formula  space group  system  method  remark  result  lab value
InGaZnO4  P2/m  S on O's site, with its cations ordered, on the O site with 2 Ga + 2 Zn neighbours at a mean 1.99 Å, net spin 1 μB at charge +3 and 0 μB at charge +2, in a metastable form at charge +3  HISS  one charge is never the lowest (negative U); an unsure charge correction; such values missed their lab check  vertical transition energy for radiative electron capture, initial charge state +3 2.37 eV; vertical optical ionization energy, hole to the valence band, initial charge state +3 1.68 eV  -
OsSi  Pm-3m  -  r2SCAN  -  cell parameter a 2.9359 Å  a = 2.96 Å (B2)
L12 YIn3  -  single-crystalline, specularity parameter p = 0, average over crystal orientations  PBEsol + a Boltzmann size-effect model  not checked against measurements; its bulk resistivity comes from a calculation that missed its lab check  line resistivity at 295 K (5 nm CD, aspect ratio 1) 34.6 μΩ-cm; line resistivity at 295 K (10 nm CD, aspect ratio 1) 23.5 μΩ-cm; line resistivity at 295 K (20 nm CD, aspect ratio 1) 17.8 μΩ-cm; line resistivity at 295 K (50 nm CD, aspect ratio 1) 14.5 μΩ-cm  -
rutile titanium dioxide  -  Ge_{Ti} center, dopant-favourable growth limit, (Δμ_Ge, Δμ_Ti) = (-3.25, -7.76) eV with respect to the elements  r2SCAN with HSE06 band edges  not checked against measurements  charge-state +2 formation energy (EF at the VB maximum) 0.15 eV; charge-state 0 formation energy (EF at the VB maximum) 0.19 eV; energy of defect formation with the Fermi level at the gap centre 0.19 eV  -